Task: estimate the r2SCAN on HSE06 geometries result for vanadium replacing indium in cubic In₂O₃ (charge +1, spin 1/2, on the In site with 6 O at a mean 2.19 Å, about C2 symmetry, nucleus: In with 6 O at 2.11 to 2.38 Å, 3.39 Å from the atom with the most spin, mean of 2 alike).
Answer: ¹¹⁵In nuclear quadrupole coupling constant -104 MHz and Voronoi spin population of the atom 0.001 electrons